First-principles data

Task: estimate the HSE result for a sodium-for-copper substitution (Na(Cu)) in 2H-ScCuO₂ (on 1 of 8 sublattice sites).
Answer: substitution energy -0.96 eV

Q: What does SevenNet-0 (machine-learned potential) give for Ca₂Co₂BC in Imma?
A: The transverse speed of sound in a polycrystal is 2.553 km/s and the elastic Debye temperature is 329.0 K.